Compound & Symmetry & Case & Method & Remark & Largest atomic spin magnetic moment [μ_B] & E(ε) − E(0) [meV atom⁻¹] \\
\hline
IrBa$_3$O$_6$ & C2/m, monoclinic & +2.4% biaxial strain parallel to (010) & PBEsol & doubtful: two programs disagree under PBEsol & 1.513 & 7.827 \\